## tetragonal Fe2K2RbF7 in No. 139
PBE+U results
calculated gap between filled and empty bands at the mesh's k-points, which can be wider than the band gap (0 if under 0.1 eV): 3.53 eV

## orthorhombic Fe3C (triiron carbide) in No. 62, under biaxial strain of +1.5% in the (100) plane, other dimensions fixed
PBEsol results
net moment: 1.36 μB per atom
expt.: unstrained Fe3C (cementite, Pnma): saturation moment per atom = 1.2 μB (291 K, average per Fe atom at 18 C)

## rosiaite (lead metaantimonate)
PBEsol results
calculated smallest direct gap: 2.377 eV

## Co3NiCu3Hg in P-6m2, on the lattice of Co3NiCu3Zn
LDA (VWN) results
net moment: 0.57 μB per atom

## cubic PbHfSr2O6 in No. 225
MACE-MPA-0 (machine-learned potential) results
remark: without LO-TO splitting
top optical phonon: 775 cm⁻¹

## SiZr3O8 in Pmmm
r2SCAN results
volume: 10.3 Å³ per atom

## trigonal Zr2SeTe3 in No. 156
PBE+D3(BJ) results
volume: 27.3 Å³ per atom

## orthorhombic Ga3InN3Sb in No. 25, uniaxial [100] strain of +1.6%
PBE results
longest distance from Sb to its first shell of neighbours: 3.315 Å
mean transverse strain: -0.565 %